Simulation summary

pyrochlore gadolinium ruthenate, Li(i)
functional: r²SCAN
remark: may include the filling of a band
Eb of one added Li atom: 1.16 eV
single-Li insertion potential: 1.16 V

TiMgN2 (space group R-3m)
functional: G0W0 with the Wannier-Mott model (from r2SCAN)
remark: with the binding by the Wannier-Mott model
lowest direct exciton energy (G0W0+BSE): 2.47 eV

SnZnSbAs (space group Cc)
functional: r2SCAN+rVV10
ΔHf: -0.15 eV/atom

V4W3 (space group I4/mmm), (105) surface
functional: r²SCAN
surface energy γ: 3.17 J m⁻²

Zr5MgN6 (space group C2/m), Au at infinite dilution
functional: r²SCAN
gold heat of solution: 3.47 eV
heat of solution of gold at its solubility limit: 3.47 eV
lattice volume change per dissolved gold atom: 4.9 Å^3

Ta3Li2N5 (space group C2/m)
functional: PBEsol
magnetic moment per atom: 0.00 μB per atom

ErPaO4 (space group P4/mmm)
functional: r²SCAN
shear modulus of elasticity: 96 GPa
elastic modulus: 252 GPa

HfCo2Si2 (space group I4/mmm)
functional: r²SCAN
magnetic moment per atom: 0.00 μB per atom

PdNiSi2 (space group Pmc21), Zr at infinite dilution
functional: r²SCAN
zirconium heat of solution: -0.13 eV
heat of solution of zirconium at its solubility limit: 2.16 eV
lattice volume change per dissolved zirconium atom: 8.2 Å^3

L21 MnPd2Sb
functional: r²SCAN
theoretical density: 9.66 g/cm³
energy relative to the most stable decomposition products: 40 meV per atom
cohesion energy: 3.93 eV/atom
DOS at the Fermi level: 0.33 per eV per atom

MnAl2Si (space group P63/mmc)
functional: r²SCAN
V/N: 13.7 Å3/atom

CuNa4TeO6(11-1) surface (space group C2/c)
functional: r²SCAN
surface energy γ: 0.73 J m⁻²